Computed values

When N on O's site next to Ti on Hf's site in HfZrO4 [Pc] (an ordered alloy, in its lowest form at each charge) is calculated with DD-r²SCAN (remark: its two charges lie on unlike sites or axes; not checked against measurements), the ε(+/-) − E$_{v}$ is 2.43 eV, the ∂(ε(+1/-1) − E$_{VBM}$)/∂P is 0 meV/GPa and the pressure derivative of the (+1/-1) level depth below the conduction-band minimum is 13 meV/GPa. When aluminum incorporated on the carbon sublattice in Si$_{2}$CN$_{4}$ (silicon carbodiimide nitride) [Aea2, No. 41] is calculated with HSE06 (remark: the carriers may be the host's own; the host's gap may be too narrow; not checked against measurements), the acceptor ionization energy (0/-) is 2.15 eV and the E$_{c}$ − ε(0/-) is 3.63 eV. When bismuth incorporated on the sulfur sublattice in galena (lead sulfide) is calculated with DD-RSH-CAM + a hydrogenic model with r²SCAN's band mass (remark: spin-orbit coupling matters here, and is left out; this method missed its lab check), the acceptor ionization energy (0/-) is 0.00 eV and the E$_{c}$ − ε(0/-) is 0.59 eV. We ran HISS on a fluorine–aluminum defect pair ($\mathrm{F_{i}}$–$\mathrm{Al_{Si}}$) in 4H-silicon carbide [P6$_{3}$mc, No. 186] (hexagonal Si site, spin moment 0 μB in charge state 0 and 1 μB in charge state -1, metastable in charge state 0) (remark: one charge is never the lowest (negative U); this method missed its lab check) and found that its acceptor ionization energy (0/-) is 2.28 eV and its E$_{c}$ − ε(0/-) is 1.40 eV. We ran DD-r²SCAN on a magnesium–fluorine defect pair ($\mathrm{Mg_{Hf}}$–$\mathrm{F_{O}}$) in HfO$_{2}$ (hafnium oxide) [Pca2$_{1}$, No. 29] (most favourable atomic arrangement for each defect charge) (remark: not checked against measurements) and found that its ε(-/3-) − E$_{v}$ is 6.30 eV, its ∂(ε(-1/-3) − E$_{VBM}$)/∂P is 18 meV/GPa and its pressure derivative of the (-1/-3) level depth below the conduction-band minimum is -7 meV/GPa. When palladium incorporated on the zinc sublattice in wurtzite zinc oxide (most favourable atomic arrangement for each defect charge) is calculated with HSE06 (remark: not checked against measurements), the acceptor ionization energy (0/-) is 2.45 eV, the ∂(ε(0/-1) − E$_{VBM}$)/∂P is 4 meV/GPa and the pressure derivative of the (0/-1) level depth below the conduction-band minimum is 12 meV/GPa. We ran r2SCAN on rhenium incorporated on the aluminum sublattice in corundum (alumina) (spin-polarized, total moment 2 μB at charge state +2 and 3 μB at charge state +1) (remark: this method missed its lab check) and found that its ε(2+/+) − E$_{v}$ is 1.36 eV and its E$_{c}$ − ε(2+/+) is 5.79 eV. We ran DD-RSH-CAM on potassium incorporated on the boron sublattice in Al$_{7}$BN$_{8}$ [Cm, No. 8] (chemically ordered alloy) and found that its acceptor ionization energy (0/-) is 1.79 eV and its E$_{c}$ − ε(0/-) is 4.10 eV. We ran HISS on titanium incorporated on the zirconium sublattice in monoclinic zirconia [P2$_{1}$/c, No. 14] (spin-polarized, total moment 1 μB at charge state +1 and 0 μB at charge state 0) (remark: the same atoms are lower as another defect; the host itself traps this carrier about as well; this method missed its lab check) and found that its ε(+/0) − E$_{v}$ is 0.95 eV and its donor ionization energy (+/0) is 5.18 eV. When iron incorporated on the silicon sublattice in β-silicon nitride (most favourable atomic arrangement for each defect charge) is calculated with DD-r²SCAN (remark: not checked against measurements), the ε(-/2-) − E$_{v}$ is 4.42 eV, the ∂(ε(-1/-2) − E$_{VBM}$)/∂P is 17 meV/GPa and the pressure derivative of the (-1/-2) level depth below the conduction-band minimum is -3 meV/GPa. When manganese incorporated on the titanium sublattice in anatase titanium dioxide [I4$_{1}$/amd, No. 141] (spin-polarized, total moment 3 μB at charge state 0 and 4 μB at charge state -1) is calculated with r2SCAN (remark: this method missed its lab check), the acceptor ionization energy (0/-) is 2.13 eV and the E$_{c}$ − ε(0/-) is 0.40 eV. We ran r²SCAN with HSE06 band edges on niobium incorporated on the aluminum sublattice in ordered AlSb$_{0.125}$As$_{0.875}$ [F$\bar{4}$3m, No. 216] (ordered alloy, 16e site, 4 As neighbours at a mean 2.48 Å) (remark: less sure for a partly filled d or f shell; a charge may not be stable) and found that its ε(2+/+) − E$_{v}$ is 0.05 eV and its E$_{c}$ − ε(2+/+) is 1.60 eV. When the manganese interstitial in ordered Ga$_{0.125}$Al$_{0.875}$N [Cm, No. 8] (chemically ordered alloy) is calculated with r²SCAN with HSE06 band edges (remark: a lower state may be missing; less sure for a partly filled d or f shell; the host's gap may be too narrow), the ε(2+/+) − E$_{v}$ is 2.52 eV, the E$_{c}$ − ε(2+/+) is 2.71 eV, the ε(+/0) − E$_{v}$ is 4.02 eV and the donor ionization energy (+/0) is 1.21 eV. We ran DD-RSH-CAM on calcium incorporated on the aluminum sublattice in zinc blende aluminum antimonide (remark: not converged with the cell's size; spin-orbit coupling matters here, and is left out; a charge may not be stable; this method missed its lab check) and found that its ε(+/0) − E$_{v}$ is 0.03 eV and its donor ionization energy (+/0) is 1.76 eV. When a vacancy–aluminum defect pair ($\mathrm{V_{Ga}}$–$\mathrm{Al_{Ga}}$) in wurtzite gallium nitride [P6$_{3}$mc, No. 186] (spin-polarized, total moment 2 μB at charge state +1 and 3 μB at charge state 0, not the lowest-energy structure but a metastable one at charge state +1) is calculated with DD-r²SCAN (remark: may be a broken-symmetry spin state; the spin is unsure), the ε(+/0) − E$_{v}$ is 1.01 eV and the donor ionization energy (+/0) is 2.68 eV. We ran r²SCAN with HSE06 band edges on the molybdenum interstitial in argutite (germanium dioxide) (remark: a lower state may be missing; less sure for a partly filled d or f shell; an unsure finite-size correction; the host's gap may be too narrow) and found that its ε(6+/5+) − E$_{v}$ is 0.42 eV, its E$_{c}$ − ε(6+/5+) is 3.33 eV, its ε(5+/3+) − E$_{v}$ is 1.48 eV, its E$_{c}$ − ε(5+/3+) is 2.28 eV, its ε(3+/2+) − E$_{v}$ is 2.07 eV and its E$_{c}$ − ε(3+/2+) is 1.68 eV. When Cl at an outer S lattice site in unsupported single-layer TiS$_{3}$ is calculated with r²SCAN+rVV10 + spin-orbit coupling (remark: such values missed their lab check), the ε(+/0) − E$_{v}$ is 0.17 eV, the donor ionization energy (+/0) is 0.35 eV and the ε(+1/0) − E$_{vac}$ is -5.41 eV. We ran DD-r²SCAN on Os on Ti's site in tetragonal SrTiO3 [I4/mcm] (net spin 3 μB at charge +1 and 2 μB at charge 0) (remark: depends on the cell's size; may include a distortion of the host itself) and found that its ε(+/0) − E$_{v}$ is 2.83 eV and its donor ionization energy (+/0) is 0.92 eV. When Bi on Zn's site in MgZnO2 [Pmc21] (an ordered alloy) is calculated with G0W0@r²SCAN + r²SCAN relaxation energies (remark: spin-orbit coupling matters here, and is left out; a charge may not be stable; an unsure finite-size correction; the host's gap may be too narrow; not converged with the cell's size; not checked against measurements), the ε(3+/2+) − E$_{v}$ is 0.38 eV. When a zirconium–fluorine defect pair ($\mathrm{Zr_{Y}}$–$\mathrm{F_{O}}$) in bixbyite yttrium oxide (most favourable atomic arrangement for each defect charge) is calculated with DD-r²SCAN (remark: not checked against measurements), the acceptor ionization energy (0/-) is 6.04 eV, the ∂(ε(0/-1) − E$_{VBM}$)/∂P is 19 meV/GPa and the pressure derivative of the (0/-1) level depth below the conduction-band minimum is 10 meV/GPa. When a phosphorus interstitial in zinc blende indium phosphide (spin-polarized, total moment 1 μB at charge state 0 and 0 μB at charge state -1) is calculated with DD-r²SCAN, the acceptor ionization energy (0/-) is 1.33 eV and the E$_{c}$ − ε(0/-) is 0.15 eV. We ran r²SCAN+rVV10 with HSE06 band edges on the tantalum interstitial in ordered Mg$_{0.75}$Cd$_{0.25}$Te [P$\bar{4}$3m, No. 215] (chemically ordered alloy) (remark: a lower state may be missing; spin-orbit coupling matters here, and is left out; less sure for a partly filled d or f shell; a charge may not be stable; an unsure finite-size correction; the host's gap may be too narrow) and found that its ε(3+/2+) − E$_{v}$ is 0.20 eV and its E$_{c}$ − ε(3+/2+) is 2.55 eV. When calcium incorporated on the indium sublattice in ordered In$_{0.75}$Al$_{0.25}$As [P$\bar{4}$3m, No. 215] (chemically ordered alloy) is calculated with HSE06 + a hydrogenic model with r²SCAN's band mass (remark: spin-orbit coupling matters here, and is left out; not checked against measurements), the acceptor ionization energy (0/-) is 0.04 eV and the E$_{c}$ − ε(0/-) is 0.99 eV. When carbon incorporated on the aluminum sublattice in wurtzite aluminum nitride [P6$_{3}$mc, No. 186] (spin-polarized, total moment 0 μB at charge state -1 and 1 μB at charge state -2, not the lowest-energy structure but a metastable one at charge state -1) is calculated with HISS (remark: it has rearranged away from the named sites; one charge is never the lowest (negative U); this method missed its lab check), the ε(-/2-) − E$_{v}$ is 5.46 eV and the E$_{c}$ − ε(-/2-) is 1.16 eV.